Cu3WAsSe3 (Cmm2), NSP calculation | r²SCAN | calculated density 6.54 g/cm³ | cohesion energy 4.01 eV atom⁻¹ | DOS at the Fermi level 0.155 per eV per atom
MgZnAs2 (Pca21) | r²SCAN+rVV10 | calculated density 4.87 g/cm³ | energy relative to competing phases 77 meV atom⁻¹ | cohesion energy 2.78 eV atom⁻¹
BiZr8Te15 (C2/m) | r²SCAN | calculated density 6.19 g/cm³ | energy relative to competing phases 74 meV atom⁻¹ | cohesion energy 4.36 eV atom⁻¹ | DOS at the Fermi level 0.57 per eV per atom
RuP (ruthenium monophosphide) (Pnma), NSP calculation | r²SCAN | calculated density 8.16 g/cm³ | cohesion energy 5.46 eV atom⁻¹ | DOS at the Fermi level 0.618 per eV per atom; vs measured: RuP (Pnma): density 8.194 g/cm³ (x-ray)
Ni2B (dinickel boride) (Fm-3m) | r²SCAN | calculated density 7.62 g/cm³ | energy relative to competing phases 38 meV atom⁻¹ | cohesion energy 5.42 eV atom⁻¹ | DOS at the Fermi level 0.40 per eV per atom; vs measured: Ni2B (I4/mcm): density 8.03 g/cm³ (X-ray)
Mn5Ge3 (I4/mcm) | r²SCAN | calculated density 6.93 g/cm³ | energy relative to competing phases 20 meV atom⁻¹ | cohesion energy 3.64 eV atom⁻¹ | DOS at the Fermi level 0.43 per eV per atom
Hf2ZrGe3Sb2Te (P4/nmm) | r²SCAN+rVV10 | calculated density 9.19 g/cm³ | energy relative to competing phases 17 meV atom⁻¹ | cohesion energy 5.07 eV atom⁻¹ | DOS at the Fermi level 0.33 per eV per atom
Mg4Fe8SiO4(SO4)7F8 (P1) | r²SCAN+U | calculated density 3.36 g/cm³ | energy relative to competing phases 70 meV atom⁻¹
Ba5La3Sb6 (P21) | r²SCAN+rVV10 | calculated density 5.84 g/cm³ | energy relative to competing phases 30 meV atom⁻¹ | cohesion energy 4.26 eV atom⁻¹ | DOS at the Fermi level 0.64 per eV per atom
Pd4InAl (P4/nmm) | r²SCAN+rVV10 | calculated density 10.35 g/cm³ | energy relative to competing phases 18 meV atom⁻¹ | cohesion energy 4.71 eV atom⁻¹ | DOS at the Fermi level 0.29 per eV per atom
Rh3InAl2 (P4/mmm) | r²SCAN | calculated density 9.23 g/cm³ | energy relative to competing phases 12 meV atom⁻¹ | cohesion energy 5.25 eV atom⁻¹ | DOS at the Fermi level 0.28 per eV per atom
Sn4TeSe7 (R3m) | r²SCAN+rVV10 | calculated density 5.79 g/cm³ | energy relative to competing phases 23 meV atom⁻¹ | cohesion energy 3.30 eV atom⁻¹
Bi2OS2 (P4/nmm) | r²SCAN+D4 | calculated density 7.60 g/cm³ | energy relative to competing phases -7 meV atom⁻¹
FePd3 (P4/mmm) | r²SCAN | calculated density 10.86 g/cm³ | energy relative to competing phases 22 meV atom⁻¹ | cohesion energy 4.38 eV atom⁻¹ | DOS at the Fermi level 0.62 per eV per atom
TiGeO4 (Cmmm) | r²SCAN | calculated density 5.17 g/cm³ | energy relative to competing phases 15 meV atom⁻¹ | cohesion energy 5.88 eV atom⁻¹
Hf5As4 (C2/m) | r²SCAN | calculated density 10.84 g/cm³ | cohesion energy 5.66 eV atom⁻¹ | DOS at the Fermi level 0.397 per eV per atom
HfNbC2 (P4/nmm) | r²SCAN | calculated density 10.36 g/cm³ | energy relative to competing phases 20 meV atom⁻¹ | cohesion energy 7.87 eV atom⁻¹ | DOS at the Fermi level 0.28 per eV per atom
MgHfO3 (magnesium hafnate) (P63cm) | r²SCAN | calculated density 7.36 g/cm³ | energy relative to competing phases 12 meV atom⁻¹ | cohesion energy 6.80 eV atom⁻¹
Co3PtAl4 (R-3m) | r²SCAN | calculated density 8.10 g/cm³ | cohesion energy 4.95 eV atom⁻¹ | DOS at the Fermi level 0.21 per eV per atom
Mg6Hf13N19 (R-3) | r²SCAN | calculated density 10.57 g/cm³ | energy relative to competing phases 37 meV atom⁻¹ | cohesion energy 6.59 eV atom⁻¹ | DOS at the Fermi level 0.17 per eV per atom
LaTa2W2O11ClF (P21/m) | r²SCAN+D4 | calculated density 6.65 g/cm³ | energy relative to competing phases 127 meV atom⁻¹ | DOS at the Fermi level 0.25 per eV per atom
zircon-type ScAsO4 (I41/amd) | r²SCAN | calculated density 4.41 g/cm³ | energy relative to competing phases -113 meV atom⁻¹ | cohesion energy 5.48 eV atom⁻¹
RbNbTeO6 (P-4m2) | r²SCAN+rVV10 | calculated density 4.93 g/cm³ | cohesion energy 5.11 eV atom⁻¹
δ-Pd2Al3 | r²SCAN | calculated density 6.15 g/cm³ | energy relative to competing phases -42 meV atom⁻¹ | cohesion energy 4.60 eV atom⁻¹ | DOS at the Fermi level 0.22 per eV per atom; vs measured: density 6.132 g/cm³ (X-ray)